Computed values

| compound | space group | system | functional | remark | valence band maximum below the vacuum level [eV] |
|---|---|---|---|---|---|
| GaInSSe | R3m | isolated sheet, 4 layers | r2SCAN+D4 | doubtful | 5.7 |